- Ag₂InAlO₄ (space group #164): phonons at Γ and the response to a field (r2SCAN) static permittivity entered in the AMSET transport calculation 9.8, effective energy of the polar optical phonons 63 meV
- Fe₂ZnGa₄Ge (space group #58), temperature: 600, bands: hse06, carriers: holes, doping: 19: phonons at Γ and the response to a field (r2SCAN) static permittivity entered in the AMSET transport calculation 40.5, effective energy of the polar optical phonons 33 meV